First-principles data

Compound	Symmetry	System	Theory	Result
MgPt2Al	I4/mmm	In atom occupying a Mg lattice site, 1 out of 8	optB88-vdW	near-Fermi-level density of states (DOS, window half-width ≈ 0.4 eV) 0.331 states/eV per atom
Ni2Zr2Ge3	Cmcm	(110) surface, 7.6 Å film	HSE06	calculated band gap 0.0 eV